Simulation summary

At the GW (G₀W₀@r2SCAN) level, strontium aluminum selenide (SrAl2Se4) (space group No. 66) shows a calculated VBM–CBM gap of 4.8 eV.
According to DFT (r2SCAN), Rb3Li2YF9 (space group P-3m1) has a calculated VBM–CBM gap of 0.0 eV.